{"compound": "SrMg2NiF8", "space_group": "Cmmm, no. 65", "method": "r²SCAN+U", "mean atoms-in-molecules (AIM) charge on Sr [e]": 1.71, "mean atoms-in-molecules (AIM) charge on Mg [e]": 1.80, "mean atoms-in-molecules (AIM) charge on Ni [e]": 1.51, "mean atoms-in-molecules (AIM) charge on F [e]": -0.85}
{"compound": "Pd3CuAg", "space_group": "P-1", "method": "r2SCAN", "mean atoms-in-molecules (AIM) charge on Pd [e]": -0.13, "mean atoms-in-molecules (AIM) charge on Cu [e]": 0.26, "mean atoms-in-molecules (AIM) charge on Ag [e]": 0.12}
{"compound": "TaMoCo", "space_group": "Ima2, no. 46", "method": "r2SCAN", "mean atoms-in-molecules (AIM) charge on Ta [e]": 0.92, "mean atoms-in-molecules (AIM) charge on Mo [e]": 0.11, "mean atoms-in-molecules (AIM) charge on Co [e]": -1.03}
{"compound": "Y4PtTe2S", "space_group": "P2/m, no. 10", "method": "r²SCAN+rVV10", "mean atoms-in-molecules (AIM) charge on Y [e]": 1.74, "mean atoms-in-molecules (AIM) charge on Pt [e]": -2.49, "mean atoms-in-molecules (AIM) charge on Te [e]": -1.42, "mean atoms-in-molecules (AIM) charge on S [e]": -1.64}